At the DFT (LDA) level, BInSb2 [P-4m2, no. 115] shows a lowest Γ-point phonon frequency excluding acoustic modes (imaginary reported as negative) of 48.84 1/cm. According to SevenNet-l3i5 (machine-learned potential), MoO5Sn [Amm2, no. 38] has a lowest Γ-point phonon frequency excluding acoustic modes (imaginary reported as negative) of -240.9 1/cm. At the MACE-MPA-0 (machine-learned potential) level, CoFe2Ni [Pmmm, no. 47] shows a lowest Γ-point phonon frequency excluding acoustic modes (imaginary reported as negative) of 109.5 1/cm. At the PET-MAD-S 1.6 (machine-learned potential) level, 4H-germanium (+3% isotropic strain within the (10-10) plane) shows a lowest Γ-point phonon frequency excluding acoustic modes (imaginary reported as negative) of 49.88 1/cm. According to DFT (r2SCAN), nisbite (nickel diantimonide) (+1.6% isotropic strain within the (010) plane) has a lowest Γ-point phonon frequency excluding acoustic modes (imaginary reported as negative) of 84.78 1/cm. According to SevenNet-l3i5 (machine-learned potential), CuPt-ordered GaP0.5As0.5 [R3m, no. 160] has a lowest Γ-point phonon frequency excluding acoustic modes (imaginary reported as negative) of 74.04 1/cm. According to MACE-MPA-0 (machine-learned potential), AlAs3Ga2 [P3m1, no. 156] (-1% [11-20] uniaxial strain) has a lowest Γ-point phonon frequency excluding acoustic modes (imaginary reported as negative) of 54.71 1/cm. At the GFN1-xTB (tight binding) level, ordered Ge0.625Si0.375 [P3m1, no. 156] (uniaxial strain ∥ [11-20]: -2.4%, transverse dimensions constant) shows a lowest Γ-point phonon frequency excluding acoustic modes (imaginary reported as negative) of 45.33 1/cm. At the DFT-PBEsol level, AlCu2Ni [P2/m, no. 10] shows a lowest Γ-point phonon frequency excluding acoustic modes (imaginary reported as negative) of 90.11 1/cm. At the MACE-MPA-0 (machine-learned potential) level, NiRuSi4 [R-3m, no. 166] shows a lowest Γ-point phonon frequency excluding acoustic modes (imaginary reported as negative) of 59.28 1/cm. According to revPBE, α-germanium telluride (+0.75% isotropic strain within the (0001) plane) has a lowest Γ-point phonon frequency excluding acoustic modes (imaginary reported as negative) of 104.8 1/cm. At the PET-OMAD-S (machine-learned potential) level, In2N4ScY [P4/mmm, no. 123] shows a lowest Γ-point phonon frequency excluding acoustic modes (imaginary reported as negative) of 96.64 1/cm.